Q: What does MS2 give for Lu2AlGaO6 (No. 146) (remark: doubtful: it includes the strain energy of another functional's geometry)?
A: The energy of mixing from LuAlO3 and LuGaO3 in the R32 structure is -3.891 meV/atom.